First-principles data

CaNbO₃ [#161] was studied in hybrid DFT (HSE06), where its DOS near EF (about ±0.2 eV) equals 0.268 states/eV per atom. Within DFT (PBEsol), PtRhSi₂Ti₂ [#187] is found to have a DOS near EF (about ±0.2 eV) of 0.636 states/eV per atom, a G_Hill of 62.16 GPa, a polycrystalline Young's modulus (Hill) of 169.1 GPa, a c11 of 357.0 GPa, a c12 of 178.8 GPa and a c13 of 141.1 GPa. AlCo₂Ta [#123] was studied in MGGAC, where its DOS near EF (about ±0.2 eV) equals 0.635 states/eV per atom and its Fermi-surface average of vF equals 4.212 10⁵ m/s. V6IrAu [Pm-3] was studied in DFT (LDA), where its DOS near EF (about ±0.2 eV) equals 1.081 states/eV per atom. Within WC, Ni2InSb [P-6m2] is found to have a DOS near EF (about ±0.2 eV) of 0.554 states/eV per atom and a Fermi-surface average of vF of 6.199 10⁵ m/s. Within r2SCAN+SOC, TiNbMoAl [P4mm] (+5.4% shear strain between [001] and [110]) is found to have a DOS near EF (about ±0.2 eV) of 0.454 states/eV per atom, a Fermi-surface average of vF of 3.010 10⁵ m/s, an energy relative to the unstrained structure of 11.46 meV atom⁻¹ and a shear stress of 4.065 GPa. Within r2SCAN-L, AlPtTi [#194] (+2.4% strain applied along the [112̄0] axis) is found to have a DOS near EF (about ±0.2 eV) of 0.667 states/eV per atom. HgNi [Pm-3m] (on the lattice of AuNi) was studied in DFT (r2SCAN), where its DOS near EF (about ±0.2 eV) equals 0.527 states/eV per atom, its Fermi-surface average of vF equals 6.301 10⁵ m/s and its maximum spin magnetic moment on a single atom equals 0.000 μB. NbTaW [#38] was studied in SG4, where its DOS near EF (about ±0.2 eV) equals 0.968 states/eV per atom. Within DFT (PBEsol), Cu₂Zn₃ [#166] is found to have a DOS near EF (about ±0.2 eV) of 0.211 states/eV per atom. Within WC, AlRuW [#107] is found to have a DOS near EF (about ±0.2 eV) of 0.471 states/eV per atom, a Fermi-surface average of vF of 4.666 10⁵ m/s, a ħω_p (directional average) of 4.657 eV, a ħω_p,ab of 4.556 eV, a c-axis Drude plasma frequency of 4.851 eV and a directionally averaged resistivity–mean free path product of 12.06 10⁻¹⁶ Ω m². Pt6CuSb [Fm-3m] was studied in DFT (LDA), where its DOS near EF (about ±0.2 eV) equals 0.704 states/eV per atom. Te₆TiZr [#6] was studied in r2SCAN+rVV10, where its DOS near EF (about ±0.2 eV) equals 0.242 states/eV per atom. Ba₃CoN₂O [#123] was studied in DFT (r2SCAN), where its DOS near EF (about ±0.2 eV) equals 0.146 states/eV per atom, its spin polarization near EF equals 59.95 % and its maximum spin magnetic moment on a single atom equals 2.127 μB. L12 FePd₃ [#221] was studied in DFT (r2SCAN), where its DOS near EF (about ±0.2 eV) equals 0.567 states/eV per atom, its Fermi-surface average of vF equals 4.060 10⁵ m/s, its spin polarization near EF equals -44.71 % and its maximum spin magnetic moment on a single atom equals 3.577 μB. Measurements on it find an ordered moment of 2.72 μB (Cu3Au type, for Fe, ordered state). Within DFT (r2SCAN), FeNi2Te4 [C2/m] (at 10 GPa) (remark: doubtful: the average over energy may be far from the value at the Fermi level itself, and can even change the other way) is found to have a DOS near EF (about ±0.2 eV) of 0.690 states/eV per atom.